Calculated properties

| Formula | Space group | System | Method | Remark | Result |
|---|---|---|---|---|---|
| amorphous form of HfF4 | - | reaction Hf* + 4 F* + 4 SiCl4(g) → Hf vacancy + HfCl4(g) + 4 SiFCl3(g) at a top Hf atom (originally bonded to 6 F), 1.39 nm² cell | ωB97M-V//r²SCAN+rVV10 | r2SCAN+rVV10 missed its lab check on which materials etch; one site of one small amorphous model | overall reaction energy per atom removed 1.72 eV |
| N occupying the oxygen site in underdense a-InGaZnO4 (ρ = 5.53 g cm⁻³) | - | at an O site originally bonded to Ga at 1.83 Å, Zn at 1.98 Å, In at 2.16 Å, Zn at 2.49 Å | DFT-r2SCAN | a learned potential made the glass; not checked against measurements, and a related check on crystals missed; the RPA puts such levels lower in energy; one site in one model | transition level below conduction band (+1/-1) 0.92 eV |
| amorphous SiO2 with 4.1 OH per nm² | - | N atom (in a molecule with no bond to the surface; bonded to 2 C; accepting an H bond from O) of intact adsorbed 1,2,4-triazole, coverage 0.69 per nm² | r²SCAN ΔSCF on r²SCAN+rVV10 geometries | its lab check passed, but had no case like this; one small patch, and a learned potential made the glass; the surface is metastable, as it has a lower form | core-level N 1s binding energy (from the vacuum level of the adsorbate-free surface, calibrated to one measured line) 405.33 eV |
| Cu_2 on Ru(0001)-(2×2)-O (0.25 ML, hcp sites) | - | lowest flat-lying form | r²SCAN+rVV10 | the slab's magnetism may be an artefact | shortest Cu-Cu distance within the cluster 2.42 Å; shortest distance to a surface O atom 2.06 Å; net Bader charge on the cluster 0.41 e; net Hirshfeld spin moment on the cluster 0.0 μB; adhesion energy against the free cluster frozen in this shape (positive if bound) 4.63 eV |
| Si3H8/C49-TiSi2(021) (Si-terminated, a < c < b) | - | - | r²SCAN+rVV10//rev-vdW-DF2 | the same calculation in rev-vdW-DF2 missed its lab check on binding energies; an adsorbate has partly split | harmonic free energy of adsorption at 10 Pa (200 °C) 0.26 eV; harmonic free energy of adsorption at 10 Pa (300 °C) 0.55 eV; harmonic free energy of adsorption at 10 Pa (400 °C) 0.83 eV |
| the aqueous cleavage of the Si-N bond of Si(NH2)3-NH2 (a cluster model of silicon nitride) by HO2⁻ (keeping its O-O bond) | - | 3 further explicit waters, etchant at 1 mol/L, associative path | PBE0-D3(BJ)/SMD//B3LYP-D4 | this method missed its lab check | Gibbs energy of the product complex relative to the separated reactants (25 °C) -29.6 kJ/mol |
| otherwise H-terminated Si(001)-(2×1) | - | reaction AsH2C(CH3)3(g) → AsHC(CH3)3* + H* (dissociative adsorption) at neighbouring atoms of two dimers in one row (bare Si and bare Si), 2.36 nm² cell | r²SCAN+rVV10 | - | length of the new As-Si bond in the product 2.39 Å; length of the new H-Si bond in the product 1.49 Å |
| polar orthorhombic (Pca21) Hf0.5Zr0.5O2 with Ti on 6.25% of the cation sites | - | (111) film at 0% biaxial strain, one quasi-random Hf15Zr15Ti2O64 cell, single domain, axis 1 the long one and 3 along the polarization as counted from fluorite | r²SCAN+rVV10 | not checked against measurements | elastic constant C44 90 GPa; elastic constant C55 86 GPa; elastic constant C66 129 GPa |
| indium- and lanthanum-codoped wurtzite AlN, with 8.33% and 8.33% of cation sites occupied, respectively | - | stress-free, one quasi-random Al40In4La4N48 cell, single domain | r²SCAN+rVV10 | not checked against measurements | elastic constant C11 323 GPa; elastic constant C12 135 GPa; elastic constant C13 107 GPa; elastic constant C33 324 GPa; elastic constant C44 88 GPa |
| monoclinic HfO2(001) slab confined between the (001) faces of two TaN electrodes | - | O atom (bonded to 2 Hf at 1.93 to 2.15 Å and 1 Ta at 2.11 Å; 2.0 Å into the monoclinic HfO2(001) from the electrode's outer plane) in a stack | LAK ΔSCF on r²SCAN geometries | atoms' shifts narrowly missed their lab check; one small model of the interface; the stack has a lower, rebuilt form; the shift's zero is unsure by a few tenths of an eV | core-level O 1s binding-energy shift (relative to the mean line 3 to 5.5 Å from the metal in the monoclinic HfO2(001)) -0.31 eV |
| parallel bilayer of boron phosphide on WS2 in AbA Ca stacking | - | sites lettered from the bottom, anions in capitals, strained to a common lattice | DFT (LDA) | not checked against measurements | energy relative to AbA Bc stacking 45.31 meV per unit cell; interlayer spacing between the facing atomic planes 3.535 Å; electrostatic potential step (vacuum above minus below) 171.3 mV; interlayer breathing mode of rigid layers 46.0 cm-1 |
| clean Mo(110) | - | reaction PhSH → SPh* + H* (by S-H scission; PhSH = benzenethiol), 1.12 nm² cell, gas at 10 Pa | transition-state theory on r²SCAN+rVV10 | this method missed its lab check on sticking probabilities; an upper limit; no saddle was found | log10 of the net rate per site in s⁻¹, ignoring competing reactions (150 °C) 4.4; log10 of the net rate per site in s⁻¹, ignoring competing reactions (250 °C) 4.3; log10 of the net rate per site in s⁻¹, ignoring competing reactions (350 °C) 4.3; log10 of the net rate per site in s⁻¹, ignoring competing reactions (450 °C) 4.3 |
| 4H-SiC | - | interstitial fluorine atom next to a missing silicon atom (F_i–v_Si), 4H polytype, charge 0, spin 3/2, on the hexagonal site of Si, about Cs symmetry, nucleus: C with 3 Si at 1.83 to 1.84 Å, with the most spin, mean of 3 alike | r²SCAN on HSE06 geometries | a state with opposed spins is lower; not HSE06's ground state; in a test radical the isotropic part was over 25% off the all-electron value | isotropic ¹³C hyperfine coupling a 52.6 MHz; axial ¹³C hyperfine coupling b (A∥ = a + 2b) 22.6 MHz |
| hydroxylated monoclinic HfO2(-111), with 2.3 terminal OH and 2.3 bridging OH per nm² | - | surface Hf atom (bonded to 6 O, and to O of the adsorbate; 1.6 Å below the adsorbate-free surface's top heavy atom) beside the adsorbed product of the step O-Hf(C5H5)(NMe2)2* + H2O → O-Hf(C5H5)(NMe2)(OH)* + HNMe2 (earlier: HfCp(NMe2)3 binds at O-H and loses NMe2 as HNMe2), coverage 0.76 per nm² | r²SCAN ΔSCF on r²SCAN+rVV10 geometries | its lab check passed, but had no case like this; the product may have lower forms; less sure for a transition metal in a compound | core-level Hf 4f7/2 binding-energy shift (relative to the substrate's own line) 0.17 eV; initial-state part of the Hf 4f7/2 shift (relative to the substrate's own line) 0.04 eV; final-state (screening) part of the Hf 4f7/2 shift (relative to the substrate's own line) 0.13 eV |
| surface reaction Ti(NH2)I2(ads) → Ti(HI)(NH)I(ads) on TiN(100) with N/Ti termination | - | - | optB88-vdW//rev-vdW-DF2 | this method puts whole depositions too far uphill | reaction energy (each species adsorbed separately) 2.18 eV |
| Ti5Si3 | No. 193 | titanium interstitial (Ti_i) | RPBE | the same calculation in r2SCAN missed its lab check on diffusion in compounds; its lowest form is Ti on Si's site plus Si interstitial; a lower path may exist; uses lower magnetic states in which it wasn't relaxed | migration barrier (in the basal plane) 2.63 eV; activation energy of diffusion, formation plus migration (in the basal plane, stoichiometric crystal at 300 °C) 5.12 eV; migration barrier counted from the lowest metastable state on its path (in the basal plane) 2.31 eV |
| hcp Pb | - | - | DFT-r2SCAN | not checked against measurements; the lattice has imaginary phonons at 295 K in one or more functionals | ballistic conductance per area (across the (0001) plane) 0.900 ×10¹⁵ S/m²; ballistic conductance per area (across the (10-10) plane) 0.830 ×10¹⁵ S/m²; ballistic conductance per area (across the (11-20) plane) 0.803 ×10¹⁵ S/m²; ballistic conductance per area (across the (10-11) plane) 0.883 ×10¹⁵ S/m²; ballistic conductance per area (mean over all planes) 0.874 ×10¹⁵ S/m² |
| LaPd2Al2 | P4/nmm | r2SCAN structure | r²SCAN + Boltzmann transport with a constant mean free path | not checked against measurements | transverse orbital magnetoresistance Δρ/ρ (averaged over three axes, with field times mean free path at 100 T nm) 2.9 %; transverse orbital magnetoresistance Δρ/ρ (averaged over three axes, with field times mean free path at 1000 T nm) 71 %; longitudinal orbital magnetoresistance Δρ/ρ (averaged over three axes, with field times mean free path at 100 T nm) 1.5 %; longitudinal orbital magnetoresistance Δρ/ρ (averaged over three axes, with field times mean free path at 1000 T nm) 23 % |
| ordered In0.125Al0.875N | No. 8 | substitutional tin impurity at the aluminum site (Sn_Al), an ordered alloy, on the 2a site with 4 N neighbours at a mean 1.91 Å | DD-RSH-CAM | - | distance from the Sn atom to its nearest neighbour, N (charge +1) 2.02 Å; displacement of the Sn atom from the lattice site (charge +1) 0.01 Å; distance from the Sn atom to its nearest neighbour, N (charge -1) 2.14 Å; displacement of the Sn atom from the lattice site (charge -1) 0.15 Å |
| polar orthorhombic (Pca21) Hf0.5Zr0.5O2 | - | (001) film at +3% biaxial strain, one quasi-random Hf16Zr16O64 cell, uniform polarization reversal with the polar and spacer layers swapping roles | r²SCAN+rVV10 | - | volume per cation site (at the transition state) 35.13 Å³; calculated band gap (at the transition state) 4.62 eV |
| gaseous RhCl(CO)2 | - | name: dicarbonylchlororhodium | binary-encounter-Bethe (BEB) theory on Hartree-Fock orbitals with an ωB97M-V threshold | not checked against measurements; Hartree-Fock's electronic state may differ from DFT's | total electron-impact ionization cross section at 10 eV 0.0652 Å²; total electron-impact ionization cross section at 12 eV 0.508 Å²; total electron-impact ionization cross section at 15 eV 1.79 Å²; total electron-impact ionization cross section at 20 eV 4.06 Å²; total electron-impact ionization cross section at 30 eV 8.00 Å²; total electron-impact ionization cross section at 50 eV 11.6 Å² |
| amorphous phase of In-Ga-Zn-O with 3:1:1 cation stoichiometry | - | In atom (neighbours O at 2.10, 2.14, 2.16, 2.31, 2.37 and 2.38 Å; nearest metal In at 3.34 Å; 4.77 Å from the defect) at an O vacancy (charge +1; the missing O was bonded to 3 In and 1 Ga; nearest metals Ga at 1.7 Å, In at 2.2 Å, In at 2.5 Å, In at 2.9 Å and In at 3.4 Å) | HSE06 on r²SCAN geometries | not checked against measurements; a learned potential made the glass; this method's Ga and In couplings were 30 to 70% too small in two measured radicals; the isotropic part lacks core polarization; this form is never the stable one in HSE06 | isotropic ¹¹⁵In hyperfine coupling 56.0 MHz; principal ¹¹⁵In hyperfine value (smallest in size) 54.2 MHz; principal ¹¹⁵In hyperfine value (middle in size) 54.4 MHz; principal ¹¹⁵In hyperfine value (largest in size) 59.5 MHz |
| coherent epitaxial Mg layer on the clean TiN(111) surface with Ti as the outermost substrate layer | - | 2 monolayers | r²SCAN+rVV10 | the slab's magnetism may be an artefact | work function 4.09 eV; shortest distance from the first layer to substrate Ti 3.03 Å; magnitude of the top layer's Hirshfeld spin moment per atom 0.00 μB |
| otherwise H-covered Ge(001)-2×1 | - | reaction SiHCl3(g) → SiHCl2* + Cl* (dissociative adsorption; SiHCl2 goes to the Ge atom and Cl to the Si atom) at the two atoms of one dimer (bare Ge and bare Si), 2.56 nm² cell | r²SCAN+rVV10 | this method missed its lab check on barriers | activation barrier (from the adsorbed state) 0.28 eV; transition-state energy (relative to the separated reactants) -0.14 eV; reverse barrier 1.98 eV; overall barrier (largest rise from any state to a later one) 0.28 eV |
| wurtzite BeO | - | substitutional hydrogen impurity at the oxygen site (H_O), charge -1, H relaxed off the site, like an interstitial beside a vacancy | DFT-HSE06 | - | distance from H to O (the 3rd to 4th nearest O among the neighbors of H and of its starting site) 2.02 Å; stretching force constant between H and O (the 3rd to 4th nearest O among the neighbors of H and of its starting site) 5.5 eV/Å²; distance from H to O (the 5th nearest O among the neighbors of H and of its starting site) 2.12 Å; stretching force constant between H and O (the 5th nearest O among the neighbors of H and of its starting site) 3.5 eV/Å²; distance from H to Be (the 4th nearest Be among the neighbors of H and of its starting site) 2.91 Å; stretching force constant between H and Be (the 4th nearest Be among the neighbors of H and of its starting site) 0.1 eV/Å² |
| [AsO(OH)3](aq) | - | tetrahedral, singlet | ωB97M-V/SMD//B3LYP-D4 with no outer waters | - | Wiberg bond order from As to oxo 1.24; Wiberg bond order from As to hydroxide 0.77 |
| clean W(110) | - | reaction HfCp(NMe2)3 → C11H22HfN3* + H* (by C-H scission; HfCp(NMe2)3 = (cyclopentadienyl)tris(dimethylamido)hafnium) at a full inhibitor layer of acetylacetone (enol) (bound by Hacac → C5H7O2* + ½ H2; 2.7 per nm²), 1.48 nm² cell, gas at 10 Pa | transition-state theory on rev-vdW-DF2//r²SCAN+rVV10 | not checked against measurements; a product has no bond to the surface, and might desorb; with estimated vibrations | log10 of the reverse rate constant in s⁻¹ (250 °C) 1.2 |
| amorphous phase of In-Ga-Zn-O with 1:4:1 cation stoichiometry | - | O atom (bonded to 3 Ga; to 3 Ga and 1 Zn without the defect; 2.89 Å from the defect) at an O vacancy holding one H (charge +1; as H on metal; the missing O was bonded to 1 In and 2 Ga; nearest metals Zn at 2.0 Å, In at 2.3 Å, Ga at 2.7 Å, Ga at 3.1 Å and Ga at 3.4 Å) | DFT-r2SCAN | such values missed their lab check; a learned potential made the glass; includes a lasting rearrangement of the glass | quadrupole coupling C_Q of ¹⁷O 5.04 MHz; field-gradient asymmetry η 0.78 |
| model 2 of the a-SiO2/a-InGaZnO4 interface with a nearby oxygen vacancy | - | 3.2 Å into the amorphous InGaZnO4 from interface 1, total charge +1, reaction: H in the O vacancy → the vacancy + H on a nearby anion | DFT-r2SCAN | one path at one site in one model; only H's modes are counted; not checked against measurements | zero-point correction to the forward barrier (with hydrogen) -0.059 eV; zero-point correction to the forward barrier (with deuterium) -0.042 eV; zero-point correction to the reverse barrier (with hydrogen) -0.160 eV; zero-point correction to the reverse barrier (with deuterium) -0.113 eV; zero-point correction to the reaction energy (with hydrogen) 0.101 eV; zero-point correction to the reaction energy (with deuterium) 0.071 eV |
| CuAl2 | No. 140 | missing copper atom (v_Cu) | LAK + defect scattering theory | not checked against measurements | residual resistivity in the dilute limit (averaged over directions) 2.38 μΩ cm per at.% |
| aqueous [Ni(SO3)(H2O)5] | - | octahedral, triplet, ligand bound by 1 O; ligand, in any protonation state: sulfite | ωB97M-V/SMD//B3LYP-D4 with 12 explicit outer waters | - | total intrinsic atomic orbital charge on the outer waters 0.04 e |
| rutile TiO2 with 2 Ti replaced by Al and 1 oxygen vacancy in a supercell of 8 formula units | - | lowest arrangement found, (110) film clamped to the lattice of MoO2, space group P1, the ideal rutile cell's axes a ≤ b | DFT (LDA) | not checked against measurements; the cell is polar, so this may be a frozen ferroelectric's response; undoped rutile TiO2 comes out much too soft; includes local shifts around the defects | ionic polarization from formal charges 9.8 μC/cm² |